Relaxed structures from a DFT study of atomic C adsorbed on Mo(110) precovered with 2.3 acac per nm²

They can include metastable forms and reference structures, such as a clean host or a free molecule. Learned potentials proposed many of the starting structures, and made any amorphous part.

A slab (C21H28Mo100O8), relaxed in rev-vdW-DF2 with the first 50 atoms held:
157
Lattice="13.6343 0 0 -4.5448 12.8545 0 0 0 25" pbc="T T F"
Mo 0 0 6
Mo 2.727 0 6
Mo 5.454 0 6
Mo 8.181 0 6
Mo 10.907 0 6
Mo -0.909 2.571 6
Mo 1.818 2.571 6
Mo 4.545 2.571 6
Mo 7.272 2.571 6
Mo 9.998 2.571 6
Mo -1.818 5.142 6
Mo 0.909 5.142 6
Mo 3.636 5.142 6
Mo 6.363 5.142 6
Mo 9.089 5.142 6
Mo -2.727 7.713 6
Mo 0 7.713 6
Mo 2.727 7.713 6
Mo 5.454 7.713 6
Mo 8.181 7.713 6
Mo -3.636 10.284 6
Mo -0.909 10.284 6
Mo 1.818 10.284 6
Mo 4.545 10.284 6
Mo 7.272 10.284 6
Mo 0.909 1.286 8.226
Mo 3.636 1.286 8.226
Mo 6.363 1.286 8.226
Mo 9.089 1.286 8.226
Mo 11.816 1.286 8.226
Mo 0 3.856 8.226
Mo 2.727 3.856 8.226
Mo 5.454 3.856 8.226
Mo 8.181 3.856 8.226
Mo 10.907 3.856 8.226
Mo -0.909 6.427 8.226
Mo 1.818 6.427 8.226
Mo 4.545 6.427 8.226
Mo 7.272 6.427 8.226
Mo 9.999 6.427 8.226
Mo -1.818 8.998 8.226
Mo 0.909 8.998 8.226
Mo 3.636 8.998 8.226
Mo 6.363 8.998 8.226
Mo 9.089 8.998 8.226
Mo -2.727 11.569 8.226
Mo 0 11.569 8.226
Mo 2.727 11.569 8.226
Mo 5.454 11.569 8.226
Mo 8.181 11.569 8.226
Mo 5.473 0.006 10.433
Mo 7.282 2.595 10.448
Mo 0.927 5.142 10.441
Mo -1.802 5.16 10.402
Mo 6.359 5.157 10.402
Mo 9.093 5.158 10.44
Mo -0.016 7.705 10.421
Mo 5.459 7.683 10.405
Mo 10.891 7.717 10.422
Mo -3.629 10.321 10.44
Mo 1.793 10.267 10.443
Mo -1.782 12.85 10.449
Mo 8.188 0.029 10.463
Mo 1.815 2.548 10.467
Mo -0.899 2.566 10.5
Mo 4.528 2.574 10.496
Mo 10.043 2.584 10.484
Mo 3.633 5.107 10.502
Mo 2.729 7.693 10.477
Mo 8.147 7.731 10.468
Mo -0.92 10.28 10.483
Mo 4.534 10.267 10.473
Mo 7.249 10.279 10.469
Mo -4.52 12.849 10.461
Mo 6.371 12.844 10.481
Mo 6.445 1.239 12.522
Mo -0.906 6.439 12.532
Mo 0.958 1.176 12.604
Mo 8.125 3.978 12.557
Mo 1.733 6.372 12.626
Mo 10.043 6.417 12.589
Mo 7.289 6.479 12.642
Mo 3.689 8.887 12.579
Mo -1.854 8.979 12.64
Mo 9.14 8.95 12.586
Mo 5.337 11.635 12.571
Mo 3.712 1.35 12.659
Mo 2.638 3.812 12.719
Mo -0.016 3.851 12.669
Mo 5.581 3.869 12.676
Mo 10.921 4.057 12.733
Mo 4.553 6.366 12.68
Mo 0.799 8.88 12.66
Mo 6.228 8.94 12.716
Mo 2.515 11.287 12.706
Mo 8.149 11.471 12.717
Mo -2.769 11.57 12.661
Mo -0.051 11.621 12.707
C 8.206 0.038 12.842
Mo 11.93 1.167 12.752
Mo 9.36 1.641 12.758
O 6.419 10.578 14.05
O 2.278 9.703 14.101
O -0.247 1.597 14.262
O 3.59 2.775 14.313
O 2.539 5.326 14.257
O 7.116 7.86 14.329
O -2.28 10.339 14.335
O 10.697 1.765 14.387
C 0.065 10.268 14.508
C 1.449 10.778 14.622
C -0.141 2.945 14.696
C 10.863 3.125 14.745
C 4.794 3.398 14.705
C 12.217 3.668 14.75
C 3.781 5.837 14.706
C 8.378 8.394 14.664
C -1.136 11.09 14.661
C 4.835 4.841 14.828
H -0.065 9.179 14.786
C 8.538 9.811 14.836
C 7.596 10.911 14.766
H 9.274 6.474 15.13
H 5.784 1.561 15.262
H -1.345 4.601 15.318
H 9.467 10.079 15.344
H 5.712 5.2 15.376
H 2.913 7.628 15.542
H 8.886 3.312 15.593
C 9.168 7.483 15.576
H 1.746 2.607 15.69
C 5.589 2.565 15.681
H 3.087 11.627 15.744
H -2.311 12.578 15.668
H 6.739 12.675 15.658
C 3.644 6.854 15.815
H 10.171 7.888 15.771
C -1.383 12.007 15.834
H 6.555 3.034 15.908
C 0.783 3.102 15.877
C 9.932 3.525 15.864
C 2.026 11.367 15.886
C 7.395 11.836 15.931
H 4.612 7.345 16
H -0.57 12.732 15.962
H 0.983 4.167 16.062
H 10.019 4.597 16.085
H 1.49 12.281 16.167
H 8.363 12.256 16.24
H 8.634 7.36 16.539
H 5.022 2.44 16.624
H 1.944 10.645 16.719
H 0.319 2.665 16.782
H 10.183 2.958 16.781
H 3.313 6.366 16.751
H 6.957 11.294 16.79
H -1.489 11.423 16.768

A slab (C21H28Mo100O8), relaxed in rev-vdW-DF2 with the first 50 atoms held:
157
Lattice="13.6343 0 0 -4.5448 12.8545 0 0 0 25" pbc="T T F"
Mo 0 0 6
Mo 2.727 0 6
Mo 5.454 0 6
Mo 8.181 0 6
Mo 10.907 0 6
Mo -0.909 2.571 6
Mo 1.818 2.571 6
Mo 4.545 2.571 6
Mo 7.272 2.571 6
Mo 9.998 2.571 6
Mo -1.818 5.142 6
Mo 0.909 5.142 6
Mo 3.636 5.142 6
Mo 6.363 5.142 6
Mo 9.089 5.142 6
Mo -2.727 7.713 6
Mo 0 7.713 6
Mo 2.727 7.713 6
Mo 5.454 7.713 6
Mo 8.181 7.713 6
Mo -3.636 10.284 6
Mo -0.909 10.284 6
Mo 1.818 10.284 6
Mo 4.545 10.284 6
Mo 7.272 10.284 6
Mo 0.909 1.286 8.226
Mo 3.636 1.286 8.226
Mo 6.363 1.286 8.226
Mo 9.089 1.286 8.226
Mo 11.816 1.286 8.226
Mo 0 3.856 8.226
Mo 2.727 3.856 8.226
Mo 5.454 3.856 8.226
Mo 8.181 3.856 8.226
Mo 10.907 3.856 8.226
Mo -0.909 6.427 8.226
Mo 1.818 6.427 8.226
Mo 4.545 6.427 8.226
Mo 7.272 6.427 8.226
Mo 9.999 6.427 8.226
Mo -1.818 8.998 8.226
Mo 0.909 8.998 8.226
Mo 3.636 8.998 8.226
Mo 6.363 8.998 8.226
Mo 9.089 8.998 8.226
Mo -2.727 11.569 8.226
Mo 0 11.569 8.226
Mo 2.727 11.569 8.226
Mo 5.454 11.569 8.226
Mo 8.181 11.569 8.226
Mo 10.03 2.59 10.404
Mo 0.932 5.162 10.432
Mo 6.379 5.154 10.416
Mo -0.017 7.706 10.395
Mo 5.462 7.683 10.413
Mo 10.898 7.706 10.445
Mo -3.623 10.318 10.419
Mo 1.788 10.266 10.442
Mo 2.75 0.011 10.463
Mo 10.915 0.014 10.453
Mo -0.886 2.576 10.476
Mo 1.824 2.553 10.469
Mo 4.539 2.567 10.498
Mo 7.284 2.58 10.458
Mo -1.813 5.147 10.463
Mo 3.65 5.103 10.487
Mo 9.095 5.151 10.452
Mo 2.732 7.693 10.462
Mo 8.156 7.729 10.477
Mo -0.926 10.285 10.48
Mo 4.531 10.281 10.478
Mo 7.25 10.29 10.493
Mo 3.656 12.846 10.496
Mo -4.505 12.852 10.455
Mo 0.924 12.852 10.452
Mo 6.45 1.214 12.546
Mo 3.646 8.878 12.543
Mo 11.876 1.315 12.605
Mo 9.336 1.568 12.602
Mo 8.158 3.948 12.588
Mo 4.549 6.333 12.649
Mo -0.898 6.385 12.636
Mo 1.769 6.371 12.602
Mo 9.985 6.448 12.587
Mo 0.757 8.838 12.631
Mo -1.861 8.977 12.621
Mo 9.098 9.002 12.613
Mo 8.108 11.476 12.622
Mo 0.89 1.167 12.68
Mo 3.683 1.341 12.661
Mo 0.048 3.831 12.654
Mo 2.685 3.836 12.703
Mo 5.591 3.856 12.676
Mo 10.916 3.88 12.704
Mo 7.33 6.452 12.664
Mo 6.2 8.919 12.678
Mo 2.476 11.259 12.73
Mo 5.372 11.542 12.689
Mo -2.761 11.556 12.668
Mo -0.09 11.603 12.727
C 3.645 12.829 12.923
O 11.321 5.56 14.103
O 2.204 9.666 14.094
O 3.627 2.796 14.293
O 2.513 5.328 14.285
O 7.072 7.868 14.305
O -2.391 10.274 14.329
O 5.762 10.29 14.331
O -0.412 1.339 14.352
C -1.15 3.599 14.497
C -0.033 10.2 14.49
C -1.031 5.07 14.567
C 8.251 8.57 14.628
C 8.201 10.054 14.581
C 1.349 10.736 14.605
C 6.989 10.924 14.595
C -0.033 2.659 14.656
C 4.819 3.425 14.71
C 3.767 5.848 14.694
C -1.242 11.026 14.653
H 11.467 3.188 14.778
C 4.834 4.869 14.824
H -0.144 9.128 14.815
H 9.023 10.482 15.166
H 5.794 1.586 15.273
H 5.708 5.245 15.366
H 2.911 7.663 15.493
H 9.191 6.859 15.554
H 6.046 12.577 15.616
H 1.706 1.989 15.73
C 5.616 2.596 15.685
H -0.712 6.892 15.67
H -2.436 12.445 15.731
C 0.901 2.728 15.838
C -0.542 5.811 15.79
C 3.656 6.904 15.771
C 9.026 7.929 15.756
H 2.977 11.543 15.766
C 6.889 11.884 15.762
H 6.592 3.056 15.891
H 1.372 3.714 15.924
H 0.536 5.656 15.925
H 4.623 7.41 15.911
H 10.001 8.419 15.883
C 1.907 11.313 15.884
C -1.479 11.915 15.852
H 7.806 12.483 15.857
H -0.692 12.672 15.96
H 1.388 12.243 16.149
H 5.063 2.484 16.638
H -1.077 5.468 16.694
H 3.355 6.447 16.734
H 8.458 8.02 16.701
H 1.787 10.597 16.716
H 6.725 11.318 16.697
H 0.341 2.512 16.768
H -1.525 11.314 16.78

A slab (C21H28Mo100O8), relaxed in rev-vdW-DF2 with the first 50 atoms held:
157
Lattice="13.6343 0 0 -4.5448 12.8545 0 0 0 25" pbc="T T F"
Mo 0 0 6
Mo 2.727 0 6
Mo 5.454 0 6
Mo 8.181 0 6
Mo 10.907 0 6
Mo -0.909 2.571 6
Mo 1.818 2.571 6
Mo 4.545 2.571 6
Mo 7.272 2.571 6
Mo 9.998 2.571 6
Mo -1.818 5.142 6
Mo 0.909 5.142 6
Mo 3.636 5.142 6
Mo 6.363 5.142 6
Mo 9.089 5.142 6
Mo -2.727 7.713 6
Mo 0 7.713 6
Mo 2.727 7.713 6
Mo 5.454 7.713 6
Mo 8.181 7.713 6
Mo -3.636 10.284 6
Mo -0.909 10.284 6
Mo 1.818 10.284 6
Mo 4.545 10.284 6
Mo 7.272 10.284 6
Mo 0.909 1.286 8.226
Mo 3.636 1.286 8.226
Mo 6.363 1.286 8.226
Mo 9.089 1.286 8.226
Mo 11.816 1.286 8.226
Mo 0 3.856 8.226
Mo 2.727 3.856 8.226
Mo 5.454 3.856 8.226
Mo 8.181 3.856 8.226
Mo 10.907 3.856 8.226
Mo -0.909 6.427 8.226
Mo 1.818 6.427 8.226
Mo 4.545 6.427 8.226
Mo 7.272 6.427 8.226
Mo 9.999 6.427 8.226
Mo -1.818 8.998 8.226
Mo 0.909 8.998 8.226
Mo 3.636 8.998 8.226
Mo 6.363 8.998 8.226
Mo 9.089 8.998 8.226
Mo -2.727 11.569 8.226
Mo 0 11.569 8.226
Mo 2.727 11.569 8.226
Mo 5.454 11.569 8.226
Mo 8.181 11.569 8.226
Mo 5.473 0.006 10.433
Mo 7.281 2.594 10.448
Mo 0.927 5.143 10.441
Mo -1.802 5.16 10.402
Mo 6.359 5.157 10.402
Mo 9.093 5.158 10.439
Mo -0.017 7.705 10.421
Mo 5.46 7.683 10.405
Mo 10.891 7.717 10.421
Mo -3.629 10.32 10.441
Mo 1.793 10.267 10.442
Mo -1.783 12.85 10.45
Mo 8.188 0.029 10.463
Mo 1.815 2.549 10.467
Mo -0.899 2.566 10.5
Mo 4.528 2.574 10.496
Mo 10.043 2.584 10.484
Mo 3.634 5.107 10.502
Mo 2.729 7.694 10.477
Mo 8.147 7.731 10.469
Mo -0.919 10.28 10.483
Mo 4.535 10.267 10.473
Mo 7.249 10.279 10.468
Mo -4.52 12.849 10.461
Mo 6.371 12.844 10.48
Mo 6.444 1.24 12.522
Mo -0.906 6.439 12.532
Mo 0.958 1.176 12.605
Mo 8.125 3.978 12.556
Mo 1.733 6.371 12.627
Mo 10.044 6.418 12.588
Mo 7.29 6.48 12.643
Mo 3.69 8.887 12.578
Mo -1.854 8.98 12.64
Mo 9.141 8.952 12.588
Mo 5.337 11.636 12.571
Mo 3.712 1.351 12.659
Mo 2.639 3.813 12.719
Mo -0.016 3.85 12.668
Mo 5.581 3.87 12.677
Mo 10.921 4.058 12.732
Mo 4.554 6.367 12.68
Mo 0.8 8.88 12.661
Mo 6.228 8.941 12.716
Mo 2.514 11.287 12.706
Mo 8.15 11.472 12.717
Mo -2.768 11.57 12.661
Mo -0.051 11.621 12.707
C 8.205 0.039 12.841
Mo 11.93 1.166 12.752
Mo 9.359 1.642 12.758
O 6.414 10.579 14.05
O 2.28 9.701 14.1
O -0.247 1.596 14.264
O 3.59 2.776 14.313
O 2.535 5.325 14.259
O 7.12 7.865 14.328
O -2.277 10.339 14.336
O 10.697 1.769 14.386
C 0.068 10.267 14.509
C 1.453 10.777 14.623
C -0.14 2.944 14.695
C 10.864 3.129 14.745
C 4.794 3.4 14.705
C 12.219 3.67 14.749
C 3.778 5.838 14.705
C 8.38 8.402 14.666
C -1.133 11.089 14.663
C 4.833 4.843 14.827
H -0.062 9.178 14.784
C 8.536 9.821 14.836
C 7.59 10.916 14.765
H 9.274 6.485 15.14
H 5.782 1.564 15.266
H -1.342 4.603 15.316
H 9.463 10.091 15.347
H 5.709 5.203 15.375
H 2.91 7.628 15.543
H 8.887 3.319 15.591
C 9.171 7.495 15.582
H 1.747 2.607 15.69
C 5.587 2.568 15.683
H 3.095 11.616 15.743
H -2.305 12.579 15.672
H 6.717 12.673 15.655
C 3.641 6.854 15.815
H 10.174 7.899 15.772
C -1.378 12.006 15.837
H 6.553 3.037 15.91
C 0.784 3.103 15.876
C 9.933 3.531 15.863
C 2.033 11.365 15.886
C 7.385 11.844 15.928
H 4.609 7.345 16
H -0.563 12.729 15.966
H 0.986 4.169 16.058
H 10.021 4.603 16.082
H 1.503 12.284 16.164
H 8.35 12.278 16.229
H 8.638 7.379 16.546
H 5.02 2.445 16.626
H 1.946 10.646 16.721
H 0.321 2.67 16.782
H 10.182 2.964 16.78
H 3.31 6.365 16.75
H 6.959 11.3 16.791
H -1.485 11.42 16.77

A slab (C21H28Mo100O8), relaxed in rev-vdW-DF2 with the first 50 atoms held:
157
Lattice="13.6343 0 0 -4.5448 12.8545 0 0 0 25" pbc="T T F"
Mo 0 0 6
Mo 2.727 0 6
Mo 5.454 0 6
Mo 8.181 0 6
Mo 10.907 0 6
Mo -0.909 2.571 6
Mo 1.818 2.571 6
Mo 4.545 2.571 6
Mo 7.272 2.571 6
Mo 9.998 2.571 6
Mo -1.818 5.142 6
Mo 0.909 5.142 6
Mo 3.636 5.142 6
Mo 6.363 5.142 6
Mo 9.089 5.142 6
Mo -2.727 7.713 6
Mo 0 7.713 6
Mo 2.727 7.713 6
Mo 5.454 7.713 6
Mo 8.181 7.713 6
Mo -3.636 10.284 6
Mo -0.909 10.284 6
Mo 1.818 10.284 6
Mo 4.545 10.284 6
Mo 7.272 10.284 6
Mo 0.909 1.286 8.226
Mo 3.636 1.286 8.226
Mo 6.363 1.286 8.226
Mo 9.089 1.286 8.226
Mo 11.816 1.286 8.226
Mo 0 3.856 8.226
Mo 2.727 3.856 8.226
Mo 5.454 3.856 8.226
Mo 8.181 3.856 8.226
Mo 10.907 3.856 8.226
Mo -0.909 6.427 8.226
Mo 1.818 6.427 8.226
Mo 4.545 6.427 8.226
Mo 7.272 6.427 8.226
Mo 9.999 6.427 8.226
Mo -1.818 8.998 8.226
Mo 0.909 8.998 8.226
Mo 3.636 8.998 8.226
Mo 6.363 8.998 8.226
Mo 9.089 8.998 8.226
Mo -2.727 11.569 8.226
Mo 0 11.569 8.226
Mo 2.727 11.569 8.226
Mo 5.454 11.569 8.226
Mo 8.181 11.569 8.226
Mo 0.009 0.018 10.425
Mo 5.43 0.004 10.421
Mo -0.907 2.599 10.443
Mo 7.269 2.582 10.389
Mo 3.641 5.143 10.446
Mo -1.816 5.157 10.431
Mo 5.436 7.705 10.447
Mo 8.2 7.752 10.428
Mo -0.923 10.246 10.418
Mo 1.842 10.299 10.432
Mo 4.543 10.277 10.433
Mo 1.838 2.55 10.524
Mo 4.545 2.576 10.46
Mo 10.012 2.579 10.456
Mo 0.918 5.113 10.457
Mo 6.371 5.127 10.482
Mo 9.088 5.143 10.489
Mo -2.738 7.741 10.469
Mo -0.004 7.705 10.471
Mo 2.712 7.707 10.475
Mo -3.622 10.305 10.469
Mo 7.274 10.28 10.476
Mo 6.387 12.847 10.463
Mo -1.824 12.851 10.511
Mo 3.65 12.851 10.467
Mo 9.056 1.275 12.539
Mo 11.787 1.214 12.605
Mo 0.846 1.304 12.642
Mo 6.375 1.278 12.56
Mo -0.117 3.835 12.626
Mo 5.445 3.934 12.645
Mo 9.921 6.346 12.613
Mo -0.867 6.39 12.594
Mo 4.533 6.425 12.582
Mo 7.245 6.468 12.615
Mo 3.615 8.997 12.649
Mo 6.353 8.977 12.612
Mo 0.006 11.508 12.58
Mo -2.647 11.587 12.647
Mo 2.692 11.566 12.634
Mo 8.158 3.669 12.679
Mo 2.756 3.823 12.69
Mo 10.885 3.834 12.676
Mo 1.767 6.356 12.653
Mo -1.866 8.967 12.694
Mo 0.906 9.006 12.666
Mo 9.08 9.009 12.683
Mo 5.359 11.457 12.673
Mo 8.203 11.559 12.655
Mo 3.766 1.27 12.872
C 0.96 12.8 13.737
O 10.373 0.366 14.034
O 3.262 7.342 14.092
O 1.971 0.358 14.173
O 0.574 2.739 14.277
O 9.596 3.76 14.324
O 6.877 4.182 14.288
O -1.363 7.687 14.31
O 7.733 8.988 14.343
C 1.009 7.768 14.482
C 2.353 8.382 14.537
C 6.981 11.247 14.458
C 7.099 12.719 14.515
C 9.774 5.135 14.592
C 7.138 5.516 14.634
C 8.54 5.975 14.594
C -0.256 8.5 14.625
C 8.102 10.314 14.63
C 1.775 3.395 14.663
H 5.955 10.841 14.733
C 2.938 2.5 14.801
H 0.967 6.682 14.761
C 2.938 1.056 14.891
H 8.666 6.894 15.178
H 3.741 2.925 15.414
H 5.191 5.834 15.512
H 12.054 1.708 15.564
H 11.65 4.804 15.605
H 3.949 9.339 15.629
C 12.121 0.622 15.732
H 0.655 4.937 15.677
C 6.251 6.032 15.742
H 9.823 9.607 15.698
H -1.483 9.922 15.673
C 10.706 5.349 15.765
C 2.883 9.101 15.759
C -0.53 9.391 15.811
C 9.058 10.393 15.798
H 9.574 11.361 15.837
H -0.819 12.14 15.795
H 13.173 0.39 15.944
C 1.539 4.304 15.851
H 10.945 6.413 15.89
H 6.383 7.115 15.875
H 2.351 10.049 15.913
H 0.26 10.141 15.938
H 2.41 4.952 16.031
C 3.526 0.331 16.058
H 4.474 0.795 16.36
H 11.508 0.36 16.612
H 10.233 4.968 16.689
H 6.501 5.523 16.692
H 2.769 8.471 16.661
H -0.597 8.785 16.735
H 1.349 3.706 16.762
H 8.52 10.237 16.752
H 2.826 0.365 16.913

A slab (C20H28Mo100O8), relaxed in rev-vdW-DF2 with the first 50 atoms held:
156
Lattice="13.6343 0 0 -4.5448 12.8545 0 0 0 25" pbc="T T F"
Mo 0 0 6
Mo 2.727 0 6
Mo 5.454 0 6
Mo 8.181 0 6
Mo 10.907 0 6
Mo -0.909 2.571 6
Mo 1.818 2.571 6
Mo 4.545 2.571 6
Mo 7.272 2.571 6
Mo 9.998 2.571 6
Mo -1.818 5.142 6
Mo 0.909 5.142 6
Mo 3.636 5.142 6
Mo 6.363 5.142 6
Mo 9.089 5.142 6
Mo -2.727 7.713 6
Mo 0 7.713 6
Mo 2.727 7.713 6
Mo 5.454 7.713 6
Mo 8.181 7.713 6
Mo -3.636 10.284 6
Mo -0.909 10.284 6
Mo 1.818 10.284 6
Mo 4.545 10.284 6
Mo 7.272 10.284 6
Mo 0.909 1.286 8.226
Mo 3.636 1.286 8.226
Mo 6.363 1.286 8.226
Mo 9.089 1.286 8.226
Mo 11.816 1.286 8.226
Mo 0 3.856 8.226
Mo 2.727 3.856 8.226
Mo 5.454 3.856 8.226
Mo 8.181 3.856 8.226
Mo 10.907 3.856 8.226
Mo -0.909 6.427 8.226
Mo 1.818 6.427 8.226
Mo 4.545 6.427 8.226
Mo 7.272 6.427 8.226
Mo 9.999 6.427 8.226
Mo -1.818 8.998 8.226
Mo 0.909 8.998 8.226
Mo 3.636 8.998 8.226
Mo 6.363 8.998 8.226
Mo 9.089 8.998 8.226
Mo -2.727 11.569 8.226
Mo 0 11.569 8.226
Mo 2.727 11.569 8.226
Mo 5.454 11.569 8.226
Mo 8.181 11.569 8.226
Mo 5.481 0.028 10.424
Mo 8.192 0.012 10.408
Mo 9.089 5.139 10.444
Mo -1.806 5.155 10.41
Mo 0.918 5.152 10.443
Mo 6.369 5.154 10.407
Mo -0.011 7.715 10.435
Mo 5.456 7.685 10.409
Mo 10.894 7.712 10.423
Mo -3.606 10.314 10.429
Mo -4.52 12.853 10.446
Mo 2.765 0.003 10.459
Mo 10.019 2.549 10.492
Mo 1.8 2.556 10.469
Mo 4.514 2.584 10.499
Mo 7.281 2.578 10.455
Mo 12.714 2.56 10.497
Mo 3.626 5.119 10.506
Mo 2.729 7.708 10.479
Mo 8.155 7.725 10.478
Mo -0.902 10.289 10.485
Mo 1.8 10.298 10.47
Mo 4.538 10.281 10.463
Mo 7.269 10.269 10.478
Mo 6.356 12.834 10.458
Mo 6.423 1.286 12.538
Mo -0.915 6.442 12.543
Mo 0.903 1.18 12.606
Mo 8.136 3.914 12.579
Mo 1.72 6.387 12.64
Mo 10.033 6.397 12.572
Mo 3.645 8.938 12.567
Mo -1.828 8.976 12.619
Mo 9.135 8.976 12.596
Mo 5.386 11.546 12.594
Mo -2.742 11.572 12.648
Mo 2.736 11.569 12.64
Mo 11.833 1.167 12.688
Mo 9.1 1.305 12.656
Mo 3.689 1.37 12.665
Mo -0.058 3.843 12.666
Mo 2.617 3.828 12.706
Mo 5.575 3.892 12.679
Mo 10.869 3.966 12.685
Mo 4.537 6.381 12.663
Mo 7.315 6.453 12.653
Mo 6.195 8.927 12.707
Mo 0.863 8.95 12.668
Mo 8.174 11.486 12.657
Mo 0.047 11.675 12.704
O 2.385 9.908 14.047
O -0.36 1.524 14.249
O 10.521 1.748 14.236
O 6.059 10.432 14.242
O 3.57 2.806 14.305
O 2.453 5.324 14.284
O 7.151 7.873 14.286
O -2.217 10.335 14.312
C 0.152 10.361 14.479
C 8.366 8.509 14.634
C 1.507 10.939 14.558
C -1.092 11.112 14.639
C -0.272 2.87 14.685
C 10.717 3.074 14.692
C 4.765 3.448 14.696
C 3.698 5.867 14.679
H 0.084 9.246 14.708
C 8.395 9.962 14.716
C 7.312 10.94 14.671
C 12.084 3.576 14.761
C 4.785 4.901 14.785
H 9.284 10.323 15.245
H 5.759 1.645 15.349
H -1.487 4.505 15.336
H 5.648 5.277 15.344
H 9.32 6.686 15.293
H 8.7 3.303 15.415
H 2.822 7.653 15.52
H 1.641 2.567 15.644
C 9.167 7.723 15.645
H 3.107 11.91 15.644
H -2.321 12.561 15.641
H 6.428 12.66 15.632
C 5.534 2.658 15.726
C 9.734 3.466 15.765
C 3.575 6.895 15.781
H 10.15 8.184 15.81
C 2.077 11.562 15.812
C 7.188 11.892 15.836
C -1.371 12.03 15.806
C 0.673 3.043 15.85
H 4.537 7.406 15.938
H -0.586 12.787 15.927
H 6.484 3.148 15.973
H 0.861 4.111 16.035
H 9.845 4.525 16.033
H 8.144 12.405 16.015
H 1.473 12.421 16.128
H 8.624 7.678 16.609
H 2.085 10.82 16.631
H 4.934 2.561 16.652
H 9.895 2.851 16.671
H 3.274 6.409 16.729
H -1.451 11.447 16.744
H 0.236 2.596 16.763
H 6.905 11.339 16.751
